compound, symmetry, method, formation energy [eV/atom]
monoclinic PtAg2, P2/m, PET-OMat-S (machine-learned potential), -0.02